First-principles data

When CrAgO₄ (P2₁/c, monoclinic) is calculated with r2SCAN+rVV10, the calculated band gap is 0.2 eV.

We ran HSE06 on Li₂FeVP₄O₁₄ (P1, triclinic) and found that its calculated band gap is 2.6 eV.

When BaSrCuS3 (Cmcm) is calculated with r2SCAN+rVV10, the calculated band gap is 0.0 eV.

We ran HSE06 on LaAcO₄ (Cm, monoclinic) and found that its calculated band gap is 5.2 eV.

We ran HSE06 on Co₂NaK₃Cl₈ (P3̄m1, trigonal) and found that its calculated band gap is 4.5 eV.

We ran HSE06 on IrCuCa₂N₂ (Pmmm, orthorhombic) and found that its calculated band gap is 0.0 eV.

We ran r2SCAN on AgNi4S8 (F-43m) and found that its calculated band gap is 0.0 eV.

When Sn₃InLa₃ (C2/m, monoclinic) is calculated with HSE06, the calculated band gap is 0.0 eV.

We ran HSE06 on C₁₅H₂₃NO (C2, monoclinic) and found that its calculated band gap is 5.1 eV.

We ran r2SCAN on In₃AuPd₄ (P4/mmm, tetragonal) and found that its calculated band gap is 0.0 eV.

When Rb3PuF7 (Cm) is calculated with HSE06, the calculated band gap is 4.2 eV.

When Tb3CuGeSe7 (P63) is calculated with HSE06 (remark: 4f levels left out), the calculated band gap is 2.1 eV.

When C28H34N8O4Se2 (P-1) is calculated with HSE06, the calculated band gap is 3.1 eV.

We ran r2SCAN+U+rVV10 on NiI₂F₂ (Cmmm, orthorhombic) and found that its calculated band gap is 0.0 eV.

We ran HSE06 on Ag2ZnF4 (Pbam) and found that its calculated band gap is 2.7 eV.

When NiNbTe₅ (Cmcm, orthorhombic) is calculated with HSE06, the calculated band gap is 0.0 eV.